According to DFT-r2SCAN, AgRuVO6 (space group C2/c) has an E_f of -1.4 eV per atom. At the DFT-r2SCAN level, Sr2AgZn4In3 (space group P-4m2) shows an imaginary part of the interband dielectric function at 0.5 eV of 80, an imaginary part of the interband dielectric function at 0.75 eV of 37, an imaginary part of the interband dielectric function at 1 eV of 26, an imaginary part of the interband dielectric function at 1.25 eV of 21, an imaginary part of the interband dielectric function at 1.5 eV of 19 and an imaginary part of the interband dielectric function at 2 eV of 20. According to DFT-r2SCAN, CrRh6In5 (space group Cmmm) has an elastic constant C11 of 287 GPa, an elastic constant C12 of 91.9 GPa, an elastic constant C13 of 140 GPa, an elastic constant C22 of 283 GPa, an elastic constant C23 of 141 GPa and an elastic constant C33 of 231 GPa. According to r2SCAN+rVV10, RbBCl4 (space group P-421c) has a V/N of 27 Å³ per atom. At the DFT-r2SCAN level, Ce2MgCu2 (space group P4/mbm) shows a Ce 5d orbital occupancy per atom of 2.6, an occupied Ce 5d band center relative to the Fermi level of -1.82 eV, a Ce 4f orbital occupancy per atom of 1.1, an occupied Ce 4f band center relative to the Fermi level of -0.34 eV, a Cu 3d orbital occupancy per atom of 9.7 and an occupied Cu 3d band center relative to the Fermi level of -3.39 eV. At the r2SCAN+rVV10 shifted to the HSE06 gap level, Li2PbOsCl8 (space group P-1) shows a refractive index n for 589 nm light polarised at 17° to the c axis of 1.80, a real part of the refractive index at 589 nm with the electric field 41° off the b axis of 1.89 and a n (λ = 589 nm, E nearly ⊥ bc) of 2.22. At the r2SCAN+rVV10 level, Ca3TeS2 (space group P-3m1) shows a Te 5s orbital occupancy per atom of 1.8, a VBM-referenced center of mass of the occupied Te 5s partial DOS of -10.23 eV, a Te 5p orbital occupancy per atom of 5.4, a VBM-referenced center of mass of the occupied Te 5p partial DOS of -1.75 eV, a S 3p orbital occupancy per atom of 5.4 and a VBM-referenced center of mass of the occupied S 3p partial DOS of -2.75 eV. At the r2SCAN+rVV10 level, Cs2MgZnSb2 (space group Ibam) shows a main component V_zz of the EFG tensor at Sb of -7.01 ×10²¹ V/m², an electric field gradient asymmetry η at the antimony nucleus of 0.29, a magnitude of the Sb quadrupole coupling constant of 92.0 MHz and a position of the highest-frequency peak in the antimony NQR spectrum of 27.2 MHz.